DFT results

1. RuRh2Ga3 in P4/mmm, No. 123: r²SCAN density of states within about 0.4 eV of the Fermi level 0.302 states/eV per atom
2. NbW3S2Se6 in Imm2, neutral W vacancy (next to 6 Se), 24-atom cell: r2SCAN+rVV10 density of states within about 0.4 eV of the Fermi level 0.418 states/eV per atom
3. Ge13C in I-4m2, No. 119, neutral vacancy on the Ge sublattice (V_Ge) (site 6 of 7), 28-atom cell: BEEF-vdW density of states within about 0.4 eV of the Fermi level 0.220 states/eV per atom
4. CaLa2Zn in P4/mmm, No. 123: r²SCAN density of states within about 0.4 eV of the Fermi level 1.133 states/eV per atom
5. Al3C in R-3m, Ge substituting for Al (12-fold site), 1 in 21: SCAN density of states within about 0.4 eV of the Fermi level 0.212 states/eV per atom
6. NbSiSe in P4/nmm, No. 129, Si-site Ga (Ga_Si), 1 in 8: DFT-LDA density of states within about 0.4 eV of the Fermi level 0.445 states/eV per atom
7. LaMnGe in P4/nmm, neutral Ge vacancy, 24-atom cell: r²SCAN (remark: doubtful: it relaxed to a cell whose proportions differ from the given one's by over 8%) density of states within about 0.4 eV of the Fermi level 0.651 states/eV per atom, spin polarisation near the Fermi level -45.77 %, net spin moment of the cell 29.91 μB, largest spin moment on one atom 4.099 μB
8. HfPt3Se8 in P-3m1: DFT-LDA density of states within about 0.4 eV of the Fermi level 0.210 states/eV per atom
9. Ca2CuO3 in Immm: HSEsol density of states within about 0.4 eV of the Fermi level 0.086 states/eV per atom
10. AgSn2Sb in R-3m, Pb substituting for Sn, 1 in 14: r2SCAN+SOC density of states within about 0.4 eV of the Fermi level 0.425 states/eV per atom
11. CaAu10Cu2 in P-1, No. 2: OFR2 density of states within about 0.4 eV of the Fermi level 0.281 states/eV per atom
12. CrCo2Zn2 in I4/mmm, No. 139, neutral Co-on-Cr antisite defect (Co_Cr), 25-atom cell: HSE density of states within about 0.4 eV of the Fermi level 0.393 states/eV per atom
13. La3ZrSb5 in P6_3/mcm, No. 193, neutral vacancy on the La sublattice (V_La), 36-atom cell: r²SCAN density of states within about 0.4 eV of the Fermi level 0.418 states/eV per atom
14. Mg14NbGa in P-6m2, No. 187, neutral vacancy on the Mg sublattice (V_Mg) (next to 12 Mg), 32-atom cell: HSE (remark: doubtful: the average over energy may be far from the value at the Fermi level itself, and can even change the other way) density of states within about 0.4 eV of the Fermi level 0.338 states/eV per atom
15. PtNi3Ge4 in Pm: GGA-PBEsol density of states within about 0.4 eV of the Fermi level 0.325 states/eV per atom, shear modulus (Hill average) 69.24 GPa, Young's modulus (Hill average) 181.1 GPa, Poisson's ratio (Hill average) 0.308
16. MnV2Co6Ge3 in Immm: r²SCAN density of states within about 0.4 eV of the Fermi level 0.359 states/eV per atom, spin polarisation near the Fermi level 95.25 %, shear modulus (Hill average) 100.2 GPa, Young's modulus (Hill average) 259.2 GPa, largest spin moment on one atom 3.605 μB, energy of mixing from MnCo2Ge and VCo2Ge in the Fm-3m structure -21.39 meV/atom